DFT results

monoclinic Fe₃Pt₆Mn₂Ni [C2/m, no. 12] was studied in MACE-MPA-0 (machine-learned potential) (remark: not the ground state), where its formation enthalpy equals -0.26 eV per atom.

A slab cut parallel to the (100) plane of La₂Pd₂Ge (roughly 11 angstroms thick, using the ordered phase's crystallographic axes) was studied in SOGGA, where its E_vac − EF equals 2.72 eV.

Fe replacing Al in hexagonal MnAl₂Si [P6₃/mmc, no. 194] (1/16 substitution) was studied in r2SCAN meta-GGA (remark: doubtful), where its energy of substitution equals 0.25 eV.

the (101) tetragonal PtCu₄ surface [I4/mmm, no. 139] (10.8 Å thick layer) was studied in BEEF-vdW, where its calculated band gap equals 0.00 eV.

A 2D sheet of rhombohedral PtSSe [R3̄m, no. 166] (1-layer-thick film) was studied in HSE06+D3 (remark: doubtful), where its VBM depth below vacuum equals 6.18 eV.

Within r2SCAN meta-GGA, triclinic GaBiV₂O₈ [P1̄, no. 2] is found to have a formation enthalpy of -2.19 eV per atom.

Si replacing O (6-fold site) in trigonal Ba₃SrNb₂O₉ [P3̄m1, no. 164] (1/18 substitution) was studied in r²SCAN+D3(BJ), where its energy of substitution equals 8.93 eV.

monoclinic FeCr₂Se₄ [C2/m, no. 12] was studied in PBEsol+SOC, where its mean density of states in a window of roughly ±0.2 eV centred on EF equals 0.815 states/eV per atom, its maximum spin magnetic moment on a single atom equals 2.993 μB and its largest absolute orbital contribution to an atom's magnetic moment equals 0.130 μB. In experiments on FeCr2Se4 (C2/m), the ordered moment is 3.4 μB (monoclinic, for Fe, neutron diffraction).

A neutral native Pd interstitial in rhombohedral Pd₃AuSn₂Sb₆ [R3̄, no. 148] (supercell size: 24 atoms, reference: pure elements) was studied in HSE06 hybrid DFT (remark: doubtful: it includes the strain energy of another functional's geometry), where its E_f equals -0.01 eV.

the (001) orthorhombic Ta₆W₅Al surface [Immm, no. 71] (20.5 Å thick layer) was studied in SG4 (remark: doubtful: it includes the strain energy of another functional's geometry), where its specific surface energy equals 3.29 J m⁻².

monoclinic ordered Cd₁.₅Hg₂.₅BeSTe₄ [Pm, no. 6] was studied in HSE06 hybrid DFT, where its calculated band gap equals 0.52 eV.

Na replacing Li in cubic Li₂MgIn [Fm3̄m, no. 225] (1/16 substitution) was studied in AM05, where its mean density of states in a window of roughly ±0.4 eV centred on EF equals 0.310 states/eV per atom.

Within rVV10, a neutral Se vacancy (site 3 of 5) in trigonal Hf₃Sn₂S₅Se₅ [P3m1, no. 156] (supercell of 45 atoms) (remark: doubtful: the moment doesn't fit the electron count, so bands are partly filled on this k-mesh) is found to have a M_tot per cell of 1.559 μB and a maximum spin magnetic moment on a single atom of 0.218 μB.

Nb replacing Ta (15-fold site) in orthorhombic Ta₄Cr₃ [Cmmm, no. 65] (1/16 substitution) was studied in r2SCAN meta-GGA, where its unit-cell parameter a equals 4.866 Å, its unit cell dimension b equals 8.427 Å, its cell parameter along the c axis equals 5.241 Å, its mean distance between the dopant and its 15 nearest neighbours equals 2.993 Å and its volume change per atom equals 0.074 %.

Within r2SCAN meta-GGA, orthorhombic Hf₃AlN [Cmcm, no. 63] is found to have a mean density of states in a window of roughly ±0.4 eV centred on EF of 0.463 states/eV per atom.

the (100) trirutile zinc tantalate surface (4.7 Å thick layer) was studied in vdW-DF3-opt2, where its VBM depth below vacuum equals 7.79 eV.

Within r²SCAN+SOC, a neutral Al vacancy in hexagonal La₂CuAl₃ [P6₃/mmc, no. 194] (supercell size: 36 atoms, reference: pure elements) (remark: doubtful: it includes the strain energy of another functional's geometry) is found to have an E_f of 1.85 eV.

Within r2SCAN meta-GGA, the (110) surface of BaCaZn [P4/nmm] (10.9 Å film) is found to have a mean nearest-neighbour distance of 3.151 Å, a slab thickness d between the centres of the outermost atoms of 9.137 Å and a min. internuclear distance of 3.002 Å.

Within mBEEF, the (110) surface of PtAuAg2 [Pmm2] (9.2 Å film) (remark: doubtful: the k-mesh, or the interpolation on it, may be too coarse) is found to have an E_vac − EF of 5.03 eV.

tetragonal MnNiP [P4/nmm, no. 129] was studied in r²SCAN+rVV10, where its mean density of states in a window of roughly ±0.2 eV centred on EF equals 0.612 states/eV per atom, its spin polarization P close to the Fermi level equals 16.66 % and its maximum spin magnetic moment on a single atom equals 3.677 μB.

the (101) tetragonal Y₃AgZn₂ surface [P4/mmm, no. 123] (10.1 Å thick layer) was studied in vdW-DF2 (remark: doubtful: it includes the strain energy of another functional's geometry), where its specific surface energy equals 1.05 J m⁻².

Within HSE06 hybrid DFT, a neutral Cd vacancy (site 7 of 8) in Cd8S6SeTe [R3m] (48-atom cell, from the pure elements) (remark: doubtful: it includes the strain energy of another functional's geometry) is found to have an E_f of 4.69 eV.

Within DFT-LDA, a neutral Se-on-Ni antisite (10-fold site) in a sheet of Ni5AlSe2 (32-atom cell) is found to have a mean density of states in a window of roughly ±0.4 eV centred on EF of 0.558 states/eV per atom.

Cr replacing Ta in orthorhombic tantalum pentoxide [Pmmn, no. 59] (6.25% Cr substitution) was studied in r²SCAN+rVV10, where its M_tot per cell equals 1 μB.